First-principles data

| Formula | Space group | Case | Theory | Remark | Result | experimental value |
|---|---|---|---|---|---|---|
| molybdenum(VI) oxide | P63/m | at 600 K | r2SCAN | - | lattice thermal conductivity (a) 1.0 W/(m K); lattice thermal conductivity (b) 1.0 W/(m K); lattice thermal conductivity (c) 4.4 W/(m K) | - |
| AgAl3As2Te2 | P-4m2 | at 600 K | r2SCAN+rVV10 | - | lattice thermal conductivity 1.3 W/(m K); isotopically pure lattice thermal conductivity 1.3 W/(m K); lattice thermal conductivity in 100 nm grains 1.1 W/(m K); lattice thermal diffusivity 0.84 mm²/s; isochoric heat capacity 1.54 MJ/(m³ K); heat capacity weighted anharmonic linewidth percent of frequency 4.6 | - |
| RbCaAs | P4/nmm | at 600 K | r2SCAN+rVV10 | - | lattice thermal conductivity 0.87 W/(m K); isotopically pure lattice thermal conductivity 0.88 W/(m K); lattice thermal conductivity in 100 nm grains 0.77 W/(m K); lattice thermal diffusivity 0.73 mm²/s; isochoric heat capacity 1.19 MJ/(m³ K); heat capacity weighted anharmonic linewidth percent of frequency 6.9 | - |
| Zn2SeS | R3m | at 300 K | r2SCAN | - | lattice thermal conductivity (a) 18 W/(m K); lattice thermal conductivity (b) 18 W/(m K); lattice thermal conductivity (c) 17 W/(m K) | - |
| MnNbO3 | P-1 | at 300 K | r2SCAN+U | - | lattice thermal conductivity 6.9 W/(m K); isotopically pure lattice thermal conductivity 6.9 W/(m K); lattice thermal conductivity in 100 nm grains 4.5 W/(m K); lattice thermal diffusivity 2.5 mm²/s; isochoric heat capacity 2.77 MJ/(m³ K); heat capacity weighted anharmonic linewidth percent of frequency 2.4 | - |
| CaY2Te4 | Imma | at 600 K | r2SCAN+rVV10 | - | lattice thermal conductivity 1.8 W/(m K); isotopically pure lattice thermal conductivity 1.8 W/(m K); lattice thermal conductivity in 100 nm grains 1.3 W/(m K); lattice thermal diffusivity 1.5 mm²/s; isochoric heat capacity 1.21 MJ/(m³ K); heat capacity weighted anharmonic linewidth percent of frequency 2.8 | - |
| LuTiO3Cl | C2/m | at 600 K | r2SCAN | - | lattice thermal conductivity (a) 2.1 W/(m K); lattice thermal conductivity (b) 3.1 W/(m K); lattice thermal conductivity (c) 1.4 W/(m K) | - |
| YSbF8 | P21/m | at 300 K | r2SCAN | - | lattice thermal conductivity (a) 1.1 W/(m K); lattice thermal conductivity (b) 1.9 W/(m K); lattice thermal conductivity (c) 1.2 W/(m K) | - |
| Zr2Ni2InBi | I-42d | at 600 K | r2SCAN | - | lattice thermal conductivity (a) 5.2 W/(m K); lattice thermal conductivity (b) 5.2 W/(m K); lattice thermal conductivity (c) 4.2 W/(m K) | - |
| MgHgSi2P4 | I-4 | at 300 K | r2SCAN | - | lattice thermal conductivity (a) 7.2 W/(m K); lattice thermal conductivity (b) 7.2 W/(m K); lattice thermal conductivity (c) 7.1 W/(m K) | - |
| Mg5Ni3O8 | R-3m | at 300 K | r2SCAN+U | - | lattice thermal conductivity (a) 24 W/(m K); lattice thermal conductivity (b) 24 W/(m K); lattice thermal conductivity (c) 23 W/(m K) | - |
| ZnBe2Se3 | Cc | at 600 K | r2SCAN | - | lattice thermal conductivity (a) 9.0 W/(m K); lattice thermal conductivity (b) 7.9 W/(m K); lattice thermal conductivity (c) 9.2 W/(m K) | - |
| BaIn2Te2S2 | Cccm | at 300 K | r2SCAN+rVV10 | - | lattice thermal conductivity 1.4 W/(m K); isotopically pure lattice thermal conductivity 1.4 W/(m K); lattice thermal conductivity in 100 nm grains 1.1 W/(m K); lattice thermal diffusivity 1.2 mm²/s; isochoric heat capacity 1.19 MJ/(m³ K); heat capacity weighted anharmonic linewidth percent of frequency 2.8 | - |
| Ga2Te2S | Cc | at 600 K | r2SCAN+rVV10 | - | lattice thermal conductivity 0.97 W/(m K); isotopically pure lattice thermal conductivity 0.97 W/(m K); lattice thermal conductivity in 100 nm grains 0.73 W/(m K); lattice thermal diffusivity 0.68 mm²/s; isochoric heat capacity 1.42 MJ/(m³ K); heat capacity weighted anharmonic linewidth percent of frequency 4.3 | - |
| K2Zr(IO3)6 | R-3 | at 600 K | r2SCAN | - | lattice thermal conductivity 0.92 W/(m K); isotopically pure lattice thermal conductivity 0.92 W/(m K); lattice thermal conductivity in 100 nm grains 0.88 W/(m K); lattice thermal diffusivity 0.39 mm²/s; isochoric heat capacity 2.38 MJ/(m³ K); heat capacity weighted anharmonic linewidth percent of frequency 7.3 | - |
| Sr2CoScPO3 | P4/nmm | at 300 K | r2SCAN | metallic, and in good metals electrons carry most of the heat; the lattice part leaves out scattering by electrons, so may be too high | lattice thermal conductivity (a) 3.1 W/(m K); lattice thermal conductivity (b) 3.1 W/(m K); lattice thermal conductivity (c) 1.3 W/(m K) | - |
| Dy3CuGeS7 | P63 | at 300 K | r2SCAN | - | lattice thermal conductivity 2.0 W/(m K); isotopically pure lattice thermal conductivity 2.0 W/(m K); lattice thermal conductivity in 100 nm grains 1.4 W/(m K); lattice thermal diffusivity 1.1 mm²/s; isochoric heat capacity 1.85 MJ/(m³ K); heat capacity weighted anharmonic linewidth percent of frequency 1.9 | - |
| Zn4Ta2O9 | P-3c1 | at 300 K | r2SCAN | - | lattice thermal conductivity 2.9 W/(m K); isotopically pure lattice thermal conductivity 2.9 W/(m K); lattice thermal conductivity in 100 nm grains 2.3 W/(m K); lattice thermal diffusivity 0.97 mm²/s; isochoric heat capacity 2.98 MJ/(m³ K); heat capacity weighted anharmonic linewidth percent of frequency 4.4 | - |
| SrCoOSe | P63mc | at 300 K | r2SCAN | - | lattice thermal conductivity (a) 9.2 W/(m K); lattice thermal conductivity (b) 9.2 W/(m K); lattice thermal conductivity (c) 4.4 W/(m K) | - |
| 1T-zirconium disulfide | P-3m1 | at 300 K | r2SCAN+rVV10 | - | lattice thermal conductivity (a) 17 W/(m K); lattice thermal conductivity (b) 17 W/(m K); lattice thermal conductivity (c) 3.4 W/(m K) | thermal conductivity 2.22 W/(m K) |
| BaAl2SiS6 | P1 | at 300 K | r2SCAN | - | lattice thermal conductivity 1.3 W/(m K); isotopically pure lattice thermal conductivity 1.3 W/(m K); lattice thermal conductivity in 100 nm grains 1.0 W/(m K); lattice thermal diffusivity 0.83 mm²/s; isochoric heat capacity 1.52 MJ/(m³ K); heat capacity weighted anharmonic linewidth percent of frequency 2.2 | - |
| TiSnGeO6 | P-31c | at 300 K | r2SCAN | - | lattice thermal conductivity (a) 15 W/(m K); lattice thermal conductivity (b) 15 W/(m K); lattice thermal conductivity (c) 17 W/(m K) | - |
| Dy3CuSnSe7 | P63 | at 600 K | r2SCAN | - | lattice thermal conductivity (a) 0.40 W/(m K); lattice thermal conductivity (b) 0.40 W/(m K); lattice thermal conductivity (c) 0.45 W/(m K) | - |
| Na2Pd3O4 | Immm | at 300 K | r2SCAN | - | lattice thermal conductivity (a) 32 W/(m K); lattice thermal conductivity (b) 22 W/(m K); lattice thermal conductivity (c) 5.1 W/(m K) | - |
| TiSe3 | P21/m | at 300 K | r2SCAN+rVV10 | - | lattice thermal conductivity (a) 2.9 W/(m K); lattice thermal conductivity (b) 6.8 W/(m K); lattice thermal conductivity (c) 0.78 W/(m K) | - |
| Cu2MgCr4S8 | R-3m | at 600 K | r2SCAN | - | lattice thermal conductivity 1.4 W/(m K); isotopically pure lattice thermal conductivity 1.4 W/(m K); lattice thermal conductivity in 100 nm grains 1.2 W/(m K); lattice thermal diffusivity 0.57 mm²/s; isochoric heat capacity 2.39 MJ/(m³ K); heat capacity weighted anharmonic linewidth percent of frequency 8.0 | - |
| Sr4NF5 | Immm | at 300 K | r2SCAN | - | lattice thermal conductivity (a) 5.0 W/(m K); lattice thermal conductivity (b) 2.5 W/(m K); lattice thermal conductivity (c) 2.4 W/(m K) | - |
| Mg14ZnNiO16 | P4/mmm | at 600 K | r2SCAN+U | - | lattice thermal conductivity 13 W/(m K); isotopically pure lattice thermal conductivity 13 W/(m K); lattice thermal conductivity in 100 nm grains 7.6 W/(m K); lattice thermal diffusivity 3.2 mm²/s; isochoric heat capacity 4.12 MJ/(m³ K); heat capacity weighted anharmonic linewidth percent of frequency 2.4 | - |
| Mg2InMoO6 | P1 | at 600 K | r2SCAN+U | - | lattice thermal conductivity (a) 3.3 W/(m K); lattice thermal conductivity (b) 3.3 W/(m K); lattice thermal conductivity (c) 3.3 W/(m K) | - |
| BaAgAuGeS4 | C2 | at 300 K | r2SCAN+rVV10 | - | lattice thermal conductivity (a) 0.98 W/(m K); lattice thermal conductivity (b) 0.91 W/(m K); lattice thermal conductivity (c) 1.3 W/(m K) | - |
| gamma′-gallium selenide | R-3m | at 600 K | r2SCAN+rVV10 | - | lattice thermal conductivity (a) 9.8 W/(m K); lattice thermal conductivity (b) 9.8 W/(m K); lattice thermal conductivity (c) 0.87 W/(m K) | - |
| K4IrO4 | C2/m | at 300 K | r2SCAN | - | lattice thermal conductivity 1.6 W/(m K); isotopically pure lattice thermal conductivity 1.6 W/(m K); lattice thermal conductivity in 100 nm grains 1.4 W/(m K); lattice thermal diffusivity 0.84 mm²/s; isochoric heat capacity 1.90 MJ/(m³ K); heat capacity weighted anharmonic linewidth percent of frequency 5.2 | - |